With r2SCAN+U+rVV10, quasi-harmonic to first order, we obtain for tetragonal CuLiO<sub>2</sub> in I4<sub>1</sub>/amd, #141 an average linear thermal expansion coefficient at 300 K (r2SCAN+U) of 15.2 10⁻⁶/K, a r²SCAN+U average coefficient of linear thermal expansion between 300 and 1000 K of 17.8 10⁻⁶/K, an average Grüneisen parameter at 300 K (r2SCAN+U) of 1.60 and a product of volumetric thermal expansion coefficient and isothermal bulk modulus at 300 K (r2SCAN+U) of 6.08 MPa/K.
With r²SCAN, we obtain for cubic NbTa<sub>3</sub> (221) in Pm-3n, #223 a work function of 3.9 eV.
Calculations on rhombohedral Pb<sub>4</sub>CaSe<sub>5</sub> (10-17) in R-3m, #166 with r2SCAN+rVV10 yield a surface energy γ of 0.5 J m⁻².
Calculations on orthorhombic Zr<sub>4</sub>MgLiN<sub>6</sub> in Pmmm, #47 with phonons alone in r2SCAN, at 300 K yield a r2SCAN electron mean free path at 300 K of 8.4 nm.
With r²SCAN, we obtain for TaGeAs in Pnma a crystal density of 10.72 g/cc, a ΔE vs. competing phases of 79 meV per atom, an atomization energy per atom of 5.25 eV atom⁻¹ and a density of states at the Fermi level of 0.14 per eV per atom.
Calculations on tetragonal Ag<sub>2</sub>LaCaO<sub>4</sub> in P4/mmm, #123 with r²SCAN yield a lowest principal plasma energy of 0.29 eV, a principal plasma energy ratio ħω_p,mid/ħω_p,max of 1, a solar-weighted absorptance of a planar surface of 58 %, a visible light transmittance of a film 10 nm thick of 92 %, a −ε<sub>1</sub>/ε<sub>2</sub> at 633 nm of 0.00 and a reflectivity at 633 nm of 11 %.
With r2SCAN+rVV10, we obtain for Mg4BeSe5 in I-4 a crystal density of 3.47 g/cc, a ΔE vs. competing phases of 45 meV per atom and an atomization energy per atom of 3.79 eV atom⁻¹.
With r²SCAN, we obtain for orthorhombic gallium orthotantalate in Pnc2, #30 a net spin moment of 0.0 Bohr magnetons per atom.
With r²SCAN, we obtain for Ti4B2C2O in P-3m1 a mean atomic volume of 10 A^3/atom.
Calculations on monoclinic Ni<sub>9</sub>O<sub>14</sub> in C2/m, #12 with r2SCAN+U yield a calculated minimum direct band gap of 1.27 eV.
With r²SCAN, we obtain for cubic AlPt<sub>2</sub> (311) in Fm-3m, #225 a surface energy γ of 2.0 J m⁻².
With r²SCAN, we obtain for M′-type samarium orthotantalate an E<sub>form</sub> of -3.5 eV atom⁻¹.
With HSE06, we obtain for orthorhombic HgGeSe<sub>3</sub> in P222<sub>1</sub>, #17 a calculated band-gap energy of 1.6 eV.
Calculations on 3R-NbS2 in R3m with r²SCAN yield a polarised reflectance contrast ΔR at 633 nm of 9 points.
With r2SCAN+U, we obtain for rhombohedral Ni<sub>2</sub>Ge<sub>3</sub>O<sub>8</sub> in R-3m, #166 (temperature: 300) (remark: without scattering by spins) a r2SCAN+U Boltzmann-transport lattice thermal conductivity κ<sub>l</sub> along the highest-κ direction at 300 K of 17.86 W/m-K, an average κ<sub>L</sub> at 300 K without isotope scattering (r2SCAN+U, phonon BTE) of 14.94 W/m-K, a lattice thermal conductivity along the a axis at 300 K from the Boltzmann transport equation with r2SCAN+U of 17.86 W/m-K, a r2SCAN+U phonon thermal conductivity in the b direction at 300 K from the Boltzmann transport equation of 17.86 W/m-K and a κ<sub>L</sub> along c at 300 K (r2SCAN+U, phonon BTE) of 7.97 W/m-K.
With HSE06, with r2SCAN's spin-orbit correction, we obtain for BeIrSbSe2 in Pca21 (wavelength: 430, thickness: 500, diameter: 20, bias: 1.2, gap: HSE06, bands: semilocal) a calculated energy gap of the photodiode's absorbing layer of 2.09 eV.